First-principles data

low-density amorphous structure of InGaZnO4 at 5.53 grams per cubic centimetre, Zn atom (bonded to 4 O; 3.84 Å from the defect) at an O vacancy holding one H (charge +1; as H on metal; the missing O was bonded to 2 In and 1 Ga; nearest metals In at 2.1 Å, In at 2.2 Å, Ga at 2.9 Å, Zn at 3.8 Å and Zn at 4.1 Å) by LAK on r²SCAN geometries (remark: such values missed their lab check; a learned potential made the glass) → ⁶⁷Zn quadrupole coupling constant (C_Q) -8.5 MHz